Compound & Symmetry & Case & Method & Remark & Substitution energy [eV] \\
\hline
Ta$_{2}$GaC MAX phase & P6$_{3}$/mmc & substitutional P on the C site, 1 in 8 & PBEsol & doubtful & 2.2 \\
Ti$_{3}$InAl$_{2}$ & P4/mmm & substitutional Nb on the Ti site (next to 8 Al and 4 Ti), 1 in 12 & PBEsol & - & 0.2 \\
ZrTaSn$_{2}$S$_{8}$ & P2/m & substitutional Sb on the Sn site (site 2 of 2), 1 in 4 & r²SCAN & doubtful: it includes the strain energy of another functional's geometry & 1.2 \\
TaRu$_{2}$In & P4/mmm & substitutional Cd on the In site, 1 in 8 & PBEsol & - & 0.2 \\
orthorhombic calcium titanium oxide & - & substitutional Co on the Ca site, 1 in 8 & PBEsol & - & 6.2 \\
ZrNi$_{3}$S$_{3}$ & R-3 & substitutional Pd on the Ni site, 1 in 12 & vdW-DF & doubtful: it includes the strain energy of another functional's geometry & 0.4 \\
strontium titanium oxide & Imma & substitutional Ta on the Ti site, 1 in 6 & HSE06 & doubtful: it includes the strain energy of another functional's geometry & 1.2 \\
Fr$_{2}$WF$_{6}$ & Fm-3m & substitutional Sb on the W site, 1 in 4 & PBEsol & - & -1.6 \\